{"compound": "CaRu2GeP", "space_group": "#42", "method": "PET-MAD-S 1.6 (machine-learned potential)", "highest zone-centre vibration of the computed cell [cm⁻¹]": 364.9}